Calculated properties

Formula	Case	Theory	Remark	Average electrostatic potential at the atoms of layer 5 relative to those of layer 4 (layers numbered from the bottom) [mV]	Interlayer electron transfer from layer 4 up to layer 5 [×10¹² cm⁻²]	Average electrostatic potential at the atoms of layer 6 relative to those of layer 5 (layers numbered from the bottom) [mV]	Interlayer electron transfer from layer 5 up to layer 6 [×10¹² cm⁻²]
a 6-layer stack of MoS2 in AbA BcB AbA BcB CaC AbA stacking	sites lettered from the bottom, anions in capitals	r2SCAN+rVV10	not checked against measurements	-56.6	1.76	-62.3	1.82